Calculated properties

Crystal & Space group & Case & Functional & Remark & Result \\
\hline
barium gold zinc germanide Ba₂Au₃Zn₄Ge & P4̄m2 & neutral point defect Auᵢ, 30-site supercell, all Δμ = 0 relative to the elemental phases & DFT-HSE06 & doubtful: it includes the strain energy of another functional's geometry & energy of formation 1.08 eV \\
Fe-Ir compound FeIr₂ & P3̄m1 & (112̄0) facet, film thickness 6.7 Å & DFT-r2SCAN & - & WF 4.47 eV \\
Ru-Co-Al compound Ru₂CoAl₃ & P4/mmm & (101) facet, film thickness 11.1 Å & DFT-r2SCAN & - & N(E) within ~0.2 eV of E_F 0.657 states/eV per atom \\
Ta-Nb-Co compound TaNb₃Co₈ & Imm2 & - & DFT-r2SCAN & doubtful & magnetic moment per atom 1.24 μB/atom \\
RbKMnF6 & F-43m & (110) surface, 11.8 Å film & DFT-HSE06 & - & valence band maximum below the vacuum level 9.67 eV \\
AuCrTe2 & R-3m & (11-20) surface, 9.9 Å film & DFT-HSE06 & - & magnetic moment per atom 0.77 μB/atom \\
Mg-Ti-Ir-Rh compound MgTiIrRh & F4̄3m & - & r2SCAN-L & - & N(E) within ~0.4 eV of E_F 0.261 states/eV per atom \\
Ta2TiC3 & P-3m1 & Cl substituting for C (site 4 of 4), 1 in 24 & DFT-r2SCAN & - & substitutional energy 3.09 eV \\
Au-Ag-In compound AuAgIn & I4mm & (110) facet, film thickness 4.5 Å & DFT-r2SCAN & - & WF 4.22 eV \\
Ca-Sc-Pd compound CaSc₄Pd₅ & - & (110) film, thickness t ≈ 9 Å (ordered-cell indices), La substitution at the outermost Ca sites & optB88-vdW & - & WF 3.45 eV \\
tungsten molybdenum chromium carbide WMo₂CrC₄ & Imm2 & - & DFT-PBEsol & - & N(E) within ~0.4 eV of E_F 0.259 states/eV per atom \\
A15 Cr₃Ir & - & point defect Pb_Ir, 1-in-8 replacement & DFT-r2SCAN & - & cell length a 4.645 Å; ⟨d⟩ from the doped site to its 12 NNs 2.709 Å; relative change in volume per atom 2.208 % \\
platinum tantalum sulfide PtTa₂S₆ & C2/m & - & DFT-r2SCAN & - & N(E) within ~0.2 eV of E_F 0.107 states/eV per atom \\
cesium zinc indium phosphide CsZnInP₂ & C2/m & (110) facet, film thickness 11.9 Å & DFT-r2SCAN & - & valence band maximum below the vacuum level 3.22 eV \\
Ta-Ni compound TaNi₃ & P6₃/mmc & neutral point defect V_Ta, in the nickel-rich limit, using a cell of 24 atoms & DFT-r2SCAN & - & energy of formation 1.43 eV \\
Ir-Rh-Co compound IrRhCo₂ & I4̄m2 & - & PET-OMat-S (machine-learned potential) & without LO-TO splitting & highest phonon wavenumber at q = 0 (without LO–TO splitting) 225 cm-1 \\